DFT results

Q: What does vdW-DF-cx give for TlIF6 in R-3?
A: The ΔH_f is -1.70 eV/atom.